First-principles data

Calculations on AgZrHfMg(110) (P4mm) (film 11.1 angstroms in thickness) with PBEsol yield a specific surface energy of 1.64 J/m². Calculations on Au_Co in CuCo2Si2 (P4/mbm) (1/12 substitution) with HISS yield a DOS within ~0.4 eV of E_F of 0.174 states/eV per atom. With HSE06, we obtain for a nanosheet of SnGeSTe (Pm) (layer number N = 1) a CBM effective mass of 0.20 m_e. With r2SCAN, we obtain for the (110) surface of NaCdAs (F-43m) (18.4 Å film) a specific surface energy of 0.41 J/m².